In experiments on unstrained InSe (phase not stated), the band gap is 1.32 eV (0 K). PBEsol+SOC gives NaCl-type indium monoselenide (+2.25% biaxial strain in the (001) plane) a computed electronic band gap of 0.00 eV.